| Compound | System | Functional | Remark | Shift in the O K-edge absorption threshold from that of the same atom with no defect, average of 16 sites [eV] | Change in onset energy of an atom's O K-edge absorption on introducing the defect, lowest of 16 sites [eV] | ΔE_onset (O K-edge XAS, same atom with defect minus without, max over 16 sites) [eV] | Site-to-site variation in the shift of the oxygen K-edge onset (1σ, 16 sites) [eV] | O K-edge onset shift relative to the same atom without the defect, averaged over the 3 sites bonded to 2 Ga and 1 Zn [eV] | Shift of the onset of the O K-edge absorption (relative to the same atom without the defect, mean over the 5 sites where it's bonded to 1 In, 1 Ga and 1 Zn) [eV] |
|---|---|---|---|---|---|---|---|---|---|
| InGaZnO4 (amorphous, low density, 5.53 g/cm³) | O atom (of those within 4 Å) whose 1s level changes most at an O vacancy (charge 0) | LAK with a full core hole on r2SCAN geometries | such values missed their lab check; a learned potential made the glass; some sites may ionize in a larger cell; some sites include a lasting rearrangement of the glass | -0.25 | -1.03 | 0.61 | 0.36 | -0.19 | -0.18 |